Computed values

Task: estimate the r2SCAN+U result for Co1 F3 Tl1 (Pm-3m, no. 221).
Answer: phonon band centre 193 1/cm, equivalent Debye temperature for the first phonon frequency moment 371 K, widest phononic band gap 0 1/cm, vibrational energy at 0 K 36.0 meV per atom and specific heat capacity at constant volume cV (T = 298 K) 0.356 J g⁻¹ K⁻¹

Q: What does r2SCAN+rVV10 give for C4H6O7Sr (P21, no. 4)?
A: The average phonon frequency of the Sr atoms is 142 1/cm, the average phonon frequency of the H atoms is 1706 1/cm, the average phonon frequency of the C atoms is 946 1/cm and the average phonon frequency of the O atoms is 470 1/cm.